{"compound": "triclinic YScS4", "space_group": "P-1", "method": "DFT-PBEsol", "E_form [eV/atom]": -1.71}
{"compound": "trigonal In2HfN3", "space_group": "P-3m1", "method": "DFT-r2SCAN", "remark": "doubtful: two programs disagree under PBEsol", "E_form [eV/atom]": -0.44}
{"compound": "hexagonal Hf4AuZnN2", "space_group": "P-6m2", "method": "PBEsol+SOC", "remark": "doubtful: it includes the strain energy of another functional's geometry", "E_form [eV/atom]": -1.14}
{"compound": "monoclinic CrAgTe4", "space_group": "P2/m", "method": "DFT-HSE06", "remark": "not the ground state", "E_form [eV/atom]": -0.20}
{"compound": "hexagonal YZrCu2Ga2", "space_group": "P-6m2", "method": "DFT-PBEsol", "E_form [eV/atom]": -0.53}
{"compound": "rhombohedral Ag2PbCdCl6", "space_group": "R3", "method": "SCAN", "remark": "doubtful: it includes the strain energy of another functional's geometry", "E_form [eV/atom]": -1.03}
{"compound": "trigonal Fe2Zn3", "space_group": "P-3m1", "method": "PET-OMat-S (machine-learned potential)", "E_form [eV/atom]": 0.15}
{"compound": "orthorhombic Pb3Sn2Se5", "space_group": "Immm", "method": "DFT-r2SCAN", "E_form [eV/atom]": -0.57}
{"compound": "Mo2Si", "space_group": "I4/mcm", "method": "r2SCAN+D3(BJ)+SOC", "E_form [eV/atom]": -0.35}
{"compound": "Ag2Zn2AlGaSe6", "space_group": "P1", "method": "DFT-PBEsol", "E_form [eV/atom]": -0.53}
{"compound": "trigonal HgBe3Se3Te", "space_group": "P3m1", "method": "AM05", "remark": "doubtful: it includes the strain energy of another functional's geometry", "E_form [eV/atom]": -0.42}
{"compound": "monoclinic Ge2TeSe4S2", "space_group": "C2", "method": "DFT (LDA)", "remark": "doubtful: it includes the strain energy of another functional's geometry", "E_form [eV/atom]": -0.14}
{"compound": "cubic Sr4Cd", "space_group": "Pm-3m", "method": "DFT (LDA)", "E_form [eV/atom]": 0.01}
{"compound": "orthorhombic Rb2BeO2", "space_group": "Ibam", "method": "DFT-PBEsol", "E_form [eV/atom]": -1.76}
{"compound": "LuCuSi", "space_group": "P63mc", "method": "DFT-HSE06", "E_form [eV/atom]": -0.69}
{"compound": "rhombohedral HfSTe", "space_group": "R-3m", "method": "rev-vdW-DF2", "remark": "doubtful: it includes the strain energy of another functional's geometry", "E_form [eV/atom]": -1.25}
{"compound": "hexagonal AuAg4In3", "space_group": "P-6m2", "method": "DFT-PBEsol", "E_form [eV/atom]": 0.05}
{"compound": "trigonal KYS2", "space_group": "P-3m1", "method": "DFT (LDA)", "E_form [eV/atom]": -2.02}
{"compound": "AgAs", "space_group": "P-3m1", "method": "PET-OMat-S (machine-learned potential)", "E_form [eV/atom]": 0.18}
{"compound": "tetragonal NbCoIrSi2", "space_group": "I-4m2", "method": "r2SCAN+rVV10", "remark": "doubtful: it includes the strain energy of another functional's geometry", "E_form [eV/atom]": -0.55}
{"compound": "trigonal Mg2HgZn5Se8", "space_group": "P3m1", "method": "DFT-PBEsol", "E_form [eV/atom]": -0.73}
{"compound": "Sc2SnSe", "space_group": "R-3m", "method": "MACE-MPA-0 (machine-learned potential)", "E_form [eV/atom]": -1.09}
{"compound": "tetragonal Pb3Zn2Te5", "space_group": "I-4m2", "method": "PET-MAD-S 1.6 (machine-learned potential)", "E_form [eV/atom]": -0.34}
{"compound": "rhombohedral Y2Sc3AgSe8", "space_group": "R3m", "method": "DFT-HSE06", "E_form [eV/atom]": -1.80}
{"compound": "tetragonal TiPtAg", "space_group": "P4/nmm", "method": "DFT-HSE06", "E_form [eV/atom]": -0.60}
{"compound": "Hf3Co3Ni3In2Ga", "space_group": "Imm2", "method": "DFT-PBEsol", "E_form [eV/atom]": -0.40}
{"compound": "orthorhombic HgZnTe2", "space_group": "Pmc21", "method": "SCAN", "remark": "doubtful: it includes the strain energy of another functional's geometry", "E_form [eV/atom]": -0.32}
{"compound": "orthorhombic BaMgSe2", "space_group": "Pmmn", "method": "DFT-PBEsol", "E_form [eV/atom]": -1.64}
{"compound": "hexagonal LuNbN2", "space_group": "P63/mmc", "method": "TPSS", "remark": "doubtful: it includes the strain energy of another functional's geometry", "E_form [eV/atom]": -1.66}
{"compound": "hexagonal Mo3WN4", "space_group": "P-6m2", "method": "DFT-r2SCAN", "E_form [eV/atom]": -0.36}
{"compound": "trigonal MgLaNi2P2", "space_group": "P-3m1", "method": "LAK", "remark": "doubtful: it includes the strain energy of another functional's geometry", "E_form [eV/atom]": -0.87}
{"compound": "hexagonal Lu2S", "space_group": "P63mc", "method": "SevenNet-l3i5 (machine-learned potential)", "E_form [eV/atom]": -1.24}